formula & symmetry & theory & mean bond length between the Hf site and its 3 nearest neighbours [Å] \\
\hline
Ca2HfSnPN3 & Pm & DFT (r2SCAN) & 2.128 \\